First-principles data

Compound, Space group, Case, Theory, Remark, Compression modulus [GPa], measured
TiNbGe2As2, No. 99, -, PBEsol, -, 139, -
PbAg2S2, No. 164, -, PET-MAD-S 1.6 (machine-learned potential), -, 60, -
ThSeF2, No. 59, -, PBEsol, -, 114, -
PbGe3Si, Imm2, -, PBEsol, -, 58, -
KSeO4, No. 2, -, PBEsol, -, 17, -
BaCa3Te4, No. 221, -, PBEsol, -, 38, -
orthorhombic FeTe2, -, at p = 4.5 GPa, PBEsol, -, 132, -
V6PtSi, No. 200, -, LDA, -, 238, -
SnGe2SiS8, No. 81, -, r2SCAN, -, 23, -
KAlC2O6, No. 148, -, SevenNet-0 (machine-learned potential), -, 58, -
AsSBr, P-1, -, vdW-DF3-opt2, doubtful: the cell is unstable against strain in DFT, 24, -
PbHfO3, No. 11, -, PET-OMAD-S (machine-learned potential), -, 80, "PbHfO3 (orthorhombic perovskite, Pbam): bulk modulus 142 GPa"